Task: estimate the DFT (r2SCAN) result for a neutral Y vacancy in YInSe2 (space group R-3m) (28-atom cell, from the pure elements).
Answer: defect formation energy 6.78 eV

Q: What does DFT-PBEsol give for a nitrogen atom occupying an oxygen lattice site (N_O) (4-fold site) in rhombohedral CaSc₂MoO₆ (space group R3, rhombohedral) (sublattice concentration 1/24)?
A: The net spin moment of the cell is 7 μB.

Q: What does hybrid DFT (HSE06) give for the (110) surface of MnP-type IrSi (space group Pnma) (7.0 Å film)?
A: The calculated band gap is 0.00 eV.

Task: estimate the hybrid DFT (HSE06) result for a (100)-oriented surface of orthorhombic BaSrAu₄ (space group Immm, orthorhombic) (film thickness 7.1 Å).
Answer: calculated band gap 0.00 eV